Computed values

monoclinic CaCoGe in C2/m, at a pressure of 6 GPa by AM05 -> mean density of states in a window of roughly ±0.2 eV centred on EF 0.665 states/eV per atom, enthalpy difference with respect to the P4/nmm structure 128.6 meV/atom
monoclinic Ta2GaCl6 in C2/m, ε_biax = -1.5% in the (001) plane, all other strains zero by rev-vdW-DF2 -> mean density of states in a window of roughly ±0.2 eV centred on EF 0.178 states/eV per atom, E(ε) − E(0) 3.371 meV/atom, average in-plane stress (σxx + σyy)/2 (tensile > 0) -1.299 GPa
trigonal PdPt2NiGe2 in P3m1, uniaxial strain ε = +1.5% along [1-100] by LDA -> mean density of states in a window of roughly ±0.2 eV centred on EF 0.392 states/eV per atom
tetragonal Ni7AlGe2 in I4/mmm, at the lattice parameters of Pt7AlGe2 by BEEF-vdW -> mean density of states in a window of roughly ±0.2 eV centred on EF 0.812 states/eV per atom
orthorhombic CTe2 in Cmce, at a pressure of 1.5 GPa by LDA -> mean density of states in a window of roughly ±0.2 eV centred on EF 0.206 states/eV per atom
tetragonal Rh4Zn3Bi in I4/mmm by optB88-vdW -> mean density of states in a window of roughly ±0.2 eV centred on EF 0.260 states/eV per atom
rhombohedral Ca2Ni6SiC in R-3m by N12 -> mean density of states in a window of roughly ±0.2 eV centred on EF 0.529 states/eV per atom
orthorhombic CsNaMgPb in Ama2, uniaxial strain ε = +1.5% along [001] by PBEsol (remark: doubtful: the average over energy may be far from the value at the Fermi level itself, and can even change the other way) -> mean density of states in a window of roughly ±0.2 eV centred on EF 0.400 states/eV per atom
orthorhombic GdCoPbSi2 in Aem2, at a pressure of 7.5 GPa by r2SCAN -> mean density of states in a window of roughly ±0.2 eV centred on EF 0.362 states/eV per atom, spin polarization near the Fermi level -0.14 %, highest spin moment of any atom 6.787 μB
tetragonal La2CrCu3P4 in P-4m2, at the lattice parameters of La2CrIr3P4 by rMGGAC (remark: doubtful) -> mean density of states in a window of roughly ±0.2 eV centred on EF 0.217 states/eV per atom
tetragonal HfWO4 in I-4m2 by PBEsol -> mean density of states in a window of roughly ±0.2 eV centred on EF 0.451 states/eV per atom
orthorhombic ScNi2Pt2Au in Imm2, biaxially strained by +1.6% in the (001) plane by HSE06 -> mean density of states in a window of roughly ±0.2 eV centred on EF 0.433 states/eV per atom, E(ε) − E(0) 6.614 meV/atom, average in-plane stress (σxx + σyy)/2 (tensile > 0) 4.343 GPa
tetragonal TaNbPt in P4/nmm by LAK -> mean density of states in a window of roughly ±0.2 eV centred on EF 0.755 states/eV per atom
trigonal TiTaNbN3 in P3m1, at a pressure of 9 GPa by PBEsol -> mean density of states in a window of roughly ±0.2 eV centred on EF 0.416 states/eV per atom
tetragonal Mn3PtPd2 in P4/mmm by r2SCAN (remark: not the ground state) -> mean density of states in a window of roughly ±0.2 eV centred on EF 0.261 states/eV per atom, spin polarization near the Fermi level -16.63 %, highest spin moment of any atom 4.009 μB
RhMoO5 in Amm2, at 2 GPa by r2SCAN -> mean density of states in a window of roughly ±0.2 eV centred on EF 0.307 states/eV per atom